Calculated properties

Calculations on Sr5P2O2 [No. 46] with DFT-r2SCAN yield a magnetization M of 0.0 μB/atom. Calculations on YHfRuO6 [No. 163] with DFT-PBEsol yield a magnetization M of 0.0 μB/atom.